When LaCu4AsP2 (#129) is calculated with DFT-r2SCAN, the interband contribution to ε_2 at 3 eV is 18 and the interband contribution to ε_2 at 5 eV is 7.6.

When Pt7AlSn2 (I4/mmm) is calculated with DFT-r2SCAN, the interband contribution to ε_2 at 3 eV is 14 and the interband contribution to ε_2 at 5 eV is 6.9.